Computed values

AlH(CH<sub>3</sub>)Cl* → Al(CH<sub>3</sub>)Cl* + H* on the Al-terminated θ-CuAl<sub>2</sub>(001) surface | rev-vdW-DF2 | r(Al···H) of the scissile bond in the transition structure 2.33 Å | imaginary frequency of the transition state (magnitude, rigid slab) 135 cm^-1 | net Bader charge on the adsorbate in the activated complex -1.04 e | zero-point energy correction to the forward activation energy -0.06 eV
AlH(CH<sub>3</sub>)(ads) → Al(CH<sub>3</sub>)(ads) + H(ads) on CoAl(110) with mixed Al/Co termination | rev-vdW-DF2 | r(Al···H) of the scissile bond in the transition structure 2.30 Å | imaginary frequency of the transition state (magnitude, rigid slab) 369 cm^-1 | net Bader charge on the adsorbate in the activated complex 0.69 e
reaction AlH(Cp)* → Al(Cp)* + H* on Al-terminated γ-TiAl(110) | rev-vdW-DF2 | r(Al···H) of the scissile bond in the transition structure 2.90 Å | imaginary frequency of the transition state (magnitude, rigid slab) 490 cm^-1 | net Bader charge on the adsorbate in the activated complex -1.07 e | zero-point energy correction to the forward activation energy -0.07 eV
the reaction AlH(CH3)* → Al(CH3)* + H* on Al-terminated Al3Ti(110) | rev-vdW-DF2 | r(Al···H) of the scissile bond in the transition structure 2.33 Å | imaginary frequency of the transition state (magnitude, rigid slab) 380 cm^-1 | net Bader charge on the adsorbate in the activated complex -0.76 e | zero-point energy correction to the forward activation energy -0.06 eV
the reaction AlH2* → AlH* + H* on Al-terminated RuAl(100) | rev-vdW-DF2 | r(Al···H) of the scissile bond in the transition structure 3.61 Å | imaginary frequency of the transition state (magnitude, rigid slab) 63 cm^-1 | net Bader charge on the adsorbate in the activated complex -1.23 e | zero-point energy correction to the forward activation energy -0.03 eV
AlH<sub>3</sub>Cl(ads) → AlH<sub>2</sub>Cl(ads) + H(ads) on IrAl(110) with mixed Al/Ir termination | rev-vdW-DF2 (remark: the barrier may be too low, as DFT didn't follow the whole path) | r(Al···H) of the scissile bond in the transition structure 2.85 Å | imaginary frequency of the transition state (magnitude, rigid slab) 329 cm^-1 | net Bader charge on the adsorbate in the activated complex 0.14 e | zero-point energy correction to the forward activation energy -0.05 eV
elementary step AlH<sub>2</sub>(N(CH<sub>3</sub>)<sub>3</sub>)* → AlH(N(CH<sub>3</sub>)<sub>3</sub>)* + H* over the Al/Rh-terminated RhAl(110) slab | rev-vdW-DF2 | r(Al···H) of the scissile bond in the transition structure 2.63 Å | imaginary frequency of the transition state (magnitude, rigid slab) 340 cm^-1 | net Bader charge on the adsorbate in the activated complex 0.92 e | zero-point energy correction to the forward activation energy -0.05 eV
reaction AlH3(N(CH3)3)* → AlH2(N(CH3)3)* + H* on Al/Ni-terminated NiAl(110) precovered with 6.4 Cl per nm², surface cell area 0.94 nm² | rev-vdW-DF2 (remark: the layer rearranges into a higher form than its reference, and a lower one may exist; the search may have missed a lower arrangement of the layer) | r(Al···H) of the scissile bond in the transition structure 2.60 Å | imaginary frequency of the transition state (magnitude, rigid slab) 423 cm^-1 | net Bader charge on the adsorbate in the activated complex 0.47 e | zero-point energy correction to the forward activation energy -0.08 eV
the reaction AlHCl* → AlCl* + H* on Al/Sc-terminated Al3Sc(111) | rev-vdW-DF2 | r(Al···H) of the scissile bond in the transition structure 2.32 Å | imaginary frequency of the transition state (magnitude, rigid slab) 479 cm^-1 | net Bader charge on the adsorbate in the activated complex -0.93 e | zero-point energy correction to the forward activation energy -0.06 eV
the reaction AlH3Cl* + Cu* → AlH2Cl* + CuH* on Cu(111) | rev-vdW-DF2 (remark: the saddle is only one stage's, and another may be higher; DFT didn't follow the whole path) | r(Al···H) of the scissile bond in the transition structure 2.52 Å | TS H···Cu distance (bond formation) 1.73 Å | imaginary frequency of the transition state (magnitude, rigid slab) 158 cm^-1 | net Bader charge on the adsorbate in the activated complex 0.15 e | zero-point energy correction to the forward activation energy -0.09 eV
elementary step AlH(CH<sub>3</sub>)<sub>2</sub>I* + * → Al(CH<sub>3</sub>)<sub>2</sub>I* + H* on Al<sub>3</sub>Ta(110) with Al termination | rev-vdW-DF2 (remark: the saddle is mainly another motion than the bond's breaking) | r(Al···H) of the scissile bond in the transition structure 2.60 Å | imaginary frequency of the transition state (magnitude, rigid slab) 17 cm^-1 | net Bader charge on the adsorbate in the activated complex -1.58 e | zero-point energy correction to the forward activation energy 0.00 eV